Compound & System & Theory & Remark & Result \\
\hline
zinc monoxide (ZnO) & copper–lithium defect pair (Cu$_{Zn}$–Li$_{i}$), charge 0, Cs symmetry, atom: the defect's Li, with 4 O, 1 Cu and 3 Zn as neighbours & DFT (r2SCAN) & - & on-site force constant (stiffest axis, with all other atoms held) 8.88 eV/Å²; on-site force constant (middle axis, with all other atoms held) 7.96 eV/Å²; on-site force constant (softest axis, with all other atoms held) 3.64 eV/Å² \\
gas-phase dissociative electron attachment e⁻ + SeCl(OtBu) → Se(OtBu) + Cl⁻ & - & B2GP-PLYP-D3(BJ)//ωB97X-D3(BJ) & not checked against measurements & thermochemical threshold energy at 0 K -0.95 eV \\
a 5-atom Zn cluster on graphene & lowest form found, unreacted with the surface & r²SCAN+rVV10 & this method missed its lab check; a larger cell may hold a lower, longer shape & binding energy per atom against isolated adatoms (positive if bound) 0.32 eV; energy to detach one atom as an isolated adatom 0.32 eV; energy per atom relative to the bulk metal 1.22 eV; binding energy per atom against free atoms (positive if bound) 0.47 eV; energy to split into adsorbed clusters of 3 and 2 atoms 1.00 eV \\
initially clean Si(111)-(2×2) adatom–rest-atom surface after adsorption of 1.3 I atoms per nm² & removal of one surface atom as SiI(g), in-plane supercell area: 1.53 nm2 & RPBE//r²SCAN+rVV10 & not checked against measurements; a rebuilt layer, which a real surface needn't reach; an upper bound; its electronic state is in doubt & removal energy (at the easiest site found, with any ligands taken from the surface) 5.25 eV \\